{"formula": "NiKTe", "sg": "P4/nmm, tetragonal", "xc": "r²SCAN+rVV10", "density [g/cc]": 4.96, "energy relative to competing phases [meV per atom]": 221, "cohesive energy [eV per atom]": 3.24}